Crystal & System & Method & Remark & Activation barrier from the adsorbed reactant [eV] \\
\hline
the reaction Ru(C2H5)Cl(CO)3* → RuCl(CO)3* + C2H5* on Ru(0001) & - & optB88-vdW//rev-vdW-DF2 & the same calculation in rev-vdW-DF2 missed its lab check; a ligand is bound by another atom than usual; only an estimate, as no saddle converged & 1.42 \\
surface reaction CH$_3$OH_ads → CH$_2$OH_ads + H_ads on Mo(110) with 10.7 × 10¹⁴ cm⁻² of preadsorbed F & slab cell with a surface area of 1.12 nm² & rev-vdW-DF2 & this method missed its lab check on clean surfaces' barriers; the layer rearranges into a lower form than its reference; the layer has a lower arrangement that the search missed; the barrier may be too high, as the path starts above the reactants' lowest state; counts from the reactant's rearranged layer; the top may be too high, as its layer is in a higher form than the reactant's & 1.15 \\